DFT results

compound, system, method, eQV_zz/h at the ⁷⁵As nucleus [MHz], spin density integrated over the atom's Voronoi cell [electrons]
cubic gallium monoarsenide, "W at an interstitial site (W_i), charge +3, spin 3/2, about Td symmetry, nucleus: As with 4 Ga at 2.45 to 2.47 Å, 6.33 Å from the atom with the most spin, mean of 24 alike", r2SCAN on HSE06 geometries, 12.6, 0.003